Calculated properties

* TiN (Fm-3m), dissolved K, rich limits set by the pure elements or spontaneous vacancies, ignoring other compounds: optB86b-vdW on r2SCAN geometries (remark: the same calculation in r2SCAN missed its lab check) equilibrium activation energy for diffusion by the Ti vacancy mechanism, relative to its most stable site (Ti-rich limit) 6.12 eV, equilibrium Ea for Ti-vacancy-assisted diffusion from the ground-state site, N-rich 3.60 eV
* hexagonal Si3 Ti5 (P63/mcm), Nb impurity, rich limits from the elemental reference phases or the onset of spontaneous vacancy formation, neglecting secondary compound phases: optB86b-vdW on r2SCAN geometries (remark: the same calculation in r2SCAN missed its lab check) equilibrium activation energy for diffusion by the Ti vacancy mechanism, relative to its most stable site (Ti-rich limit) 5.81 eV, equilibrium Ea for Ti-vacancy-assisted diffusion from the ground-state site, Si-rich 4.57 eV
* orthorhombic Si2 Ti1 (Cmcm), Os impurity, rich limits from the elemental reference phases or the onset of spontaneous vacancy formation, neglecting secondary compound phases: PBEsol on r2SCAN geometries (remark: the same calculation in r2SCAN missed its lab check; this route is in doubt) equilibrium activation energy for diffusion by the Ti vacancy mechanism, relative to its most stable site (Ti-rich limit) 10.32 eV, equilibrium Ea for Ti-vacancy-assisted diffusion from the ground-state site, Si-rich 5.28 eV
* orthorhombic Si1 Ti1 (Pnma), Co impurity, rich limits from the elemental reference phases or the onset of spontaneous vacancy formation, neglecting secondary compound phases: optB86b-vdW on r2SCAN geometries (remark: the same calculation in r2SCAN missed its lab check) equilibrium activation energy for diffusion by the Ti vacancy mechanism, relative to its most stable site (Ti-rich limit) 8.75 eV, equilibrium Ea for Si-vacancy-assisted diffusion from the ground-state site, Ti-rich 3.63 eV, equilibrium Ea for Ti-vacancy-assisted diffusion from the ground-state site, Si-rich 4.44 eV, equilibrium activation energy for diffusion by the Si vacancy mechanism, relative to its most stable site (Si-rich limit) 5.51 eV
* tetragonal N1 Ti2 (P42/mnm), Na impurity, rich limits from the elemental reference phases or the onset of spontaneous vacancy formation, neglecting secondary compound phases: RPBE on r2SCAN geometries (remark: the same calculation in r2SCAN missed its lab check) equilibrium activation energy for diffusion by the Ti vacancy mechanism, relative to its most stable site (Ti-rich limit) 5.37 eV, equilibrium Ea for Ti-vacancy-assisted diffusion from the ground-state site, N-rich 3.60 eV
* cubic C1 Ti1 (Fm-3m), Na impurity, rich limits from the elemental reference phases or the onset of spontaneous vacancy formation, neglecting secondary compound phases: RPBE on r2SCAN geometries (remark: the same calculation in r2SCAN missed its lab check; this route is in doubt) equilibrium activation energy for diffusion by the Ti vacancy mechanism, relative to its most stable site (Ti-rich limit) 6.02 eV, equilibrium Ea for Ti-vacancy-assisted diffusion from the ground-state site, C-rich 5.52 eV